First-principles data

compound	system	method	remark	result
monoclinic P21/c Hf₀.₅Zr₀.₅O₂ with 18.8% cation-site Ga doping and 4.69% of O sites vacant for charge compensation	fully relaxed Hf₁₃Zr₁₃Ga₆O₆₁ supercell, one special quasi-random structure	r2SCAN+rVV10	-	effective coordination number of Ga 4.7; mean Ga bond length 1.944 angstrom; effective coordination number of Hf 6.3; mean Hf bond length 2.105 angstrom; effective coordination number of Zr 6.5; mean Zr bond length 2.133 angstrom
rhombohedral InGaZnO₄ (R3m) with Ce substituting for 25% of the Ga (3.1×10²¹ dopants per cm³)	gallium and zinc occupying different crystal layers, neutral dopant superlattice, r2SCAN cell parameters of the undoped host, SOC excluded	LAK on r2SCAN geometries	not checked against measurements; dopant states pin the Fermi level, so the carrier count is an estimate	mean energy of the third-lowest majority-spin Ce f level in the conduction band (above the valence band edge) 5.58 eV; bottom of the third-lowest majority-spin Ce f level in the conduction band (above the valence band edge) 5.52 eV; top of the third-lowest majority-spin Ce f level in the conduction band (above the valence band edge) 5.66 eV; filling of the third-lowest majority-spin Ce f level in the conduction band 0.0 %; share on Ce of the third-lowest majority-spin Ce f level in the conduction band 94 %